Calculated properties

4H-silicon carbide, V_Si–C_Si complex, Si(h) and Si(k) sites, total magnetization 2 μ_B (q = -2) and 1 μ_B (q = -3)
functional: HISS
remark: the spin is unsure
configuration coordinate displacement ΔQ for the -2/-3 transition: 0.76 amu^½ Å
largest atomic displacement between the -2 and -3 charge states: 0.08 Å

aluminum nitride, W_Al defect, overall spin moment 4 μB when the defect charge is -1, 5 μB when it is -2
functional: DFT-r2SCAN
configuration coordinate displacement ΔQ for the -1/-2 transition: 5.02 amu^½ Å
largest atomic displacement between the -1 and -2 charge states: 0.33 Å

β-silicon nitride, V_N–P_Si complex, nitrogen site having 3 silicon neighbours, mean distance 1.74 Å, excess of spin-up over spin-down worth 1 μB at charge +1 and 0 μB at charge 0
functional: HISS
remark: one charge is never the lowest (negative U)
configuration coordinate displacement ΔQ for the +1/0 transition: 1.80 amu^½ Å
largest atomic displacement between the +1 and 0 charge states: 0.20 Å

monoclinic zirconia, N_O defect, O site with Zr coordination number 3 and average bond distance 2.09 Å, supercell moment 1 μB for charge +4, 0 μB for charge +3, metastable atomic arrangement for charge +3
functional: DFT-HSE06
remark: it has rearranged away from the named sites; one charge is never the lowest (negative U)
configuration coordinate displacement ΔQ for the +4/+3 transition: 2.81 amu^½ Å
largest atomic displacement between the +4 and +3 charge states: 0.33 Å